According to HSE06 hybrid DFT, interstitial C neighboring Sc replacing Si in 4H-silicon carbide (k configuration on the Si sublattice, M(q = +1) = 0 μ_B, M(q = 0) = 1 μ_B) (remark: such values missed their lab check) has a relaxation energy (charge +1, from the geometry of charge 0) of 0.74 eV, a Huang Rhys factor (charge +1, from the geometry of charge 0) of 18, an effective phonon energy (charge +1, along the +1/0 configuration coordinate) of 38 meV, a relaxation energy (charge 0, from the geometry of charge +1) of 0.71 eV, a Huang Rhys factor (charge 0, from the geometry of charge +1) of 14 and an effective phonon energy (charge 0, along the +1/0 configuration coordinate) of 45 meV. At the r2SCAN meta-GGA level, Te at a substitutional site neighboring Bi at a substitutional site in c-silicon (total spin moment of 0 μB in the +1 charge state and 1 μB in the 0 charge state) (remark: it has rearranged away from the named sites; depends on the cell's size; such values missed their lab check) shows a relaxation energy (charge +1, from the geometry of charge 0) of 0.03 eV, a Huang Rhys factor (charge +1, from the geometry of charge 0) of 1.4, an effective phonon energy (charge +1, along the +1/0 configuration coordinate) of 22 meV, a relaxation energy (charge 0, from the geometry of charge +1) of 0.03 eV, a Huang Rhys factor (charge 0, from the geometry of charge +1) of 1.3 and an effective phonon energy (charge 0, along the +1/0 configuration coordinate) of 21 meV.